DFT results

Within PBEsol+DMFT, the (10-10) surface of Fe3Al [P63/mmc] (8.8 Å film) is found to have a long-time d-shell moment in the paramagnet (maximum over sites) of 2.267 μB and an instantaneous d-shell moment (maximum over sites) of 2.583 μB.